crystal; space group; method; electron effective mass [m_0]
Y5As2O10Cl; #12; r²SCAN; 1.50
RhPbCsF6; #74; r²SCAN; 2.30